Computed values

According to r2SCAN meta-GGA, AsPZr in P4/nmm, tetragonal has a mean Bader charge (Zr) of 1.73 e, a mean Bader charge (As) of -1.06 e and a mean Bader charge (P) of -0.67 e.
According to r2SCAN+U+rVV10, Cl10Mn3Tl4 in I4/mmm, tetragonal has an energy above hull of 16 meV/atom, a density of 5.03 g/cm³ and a formation energy with spin-orbit coupling of -1.381 eV/atom.
At the r2SCAN+rVV10 level, NiPS in Pbcn, orthorhombic shows a nearest neighbours (P–S) of 2.14 Å and a nearest neighbours (Ni–P) of 2.16 Å.
At the r2SCAN+rVV10 level, Cl12HgPb6 in R-3, rhombohedral shows a band centre from the valence band top (filled shells, Cl 3p) of -2.70 eV.